Computed values

| compound | system | theory | result |
|---|---|---|---|
| aqueous [HfF4(H2O)4] | dodecahedral, singlet | B3LYP-D4/C-PCM with no outer waters | r(O–H) for the most positive H 0.971 Å; E_ZPE 278.4 kJ/mol; hafnium coordination number (CN) 8 |
| [Mo(C6H5O7)(H2O)3] species in an aqueous medium | octahedral, quartet, ligand bound by 1 alcohol O and 2 carboxyl O, protonated at carboxyl O; ligand, in any protonation state: citrate | B3LYP-D4/C-PCM with no outer waters | r(O–H) for the most positive H 0.972 Å; E_ZPE 503.7 kJ/mol; molybdenum coordination number (CN) 6 |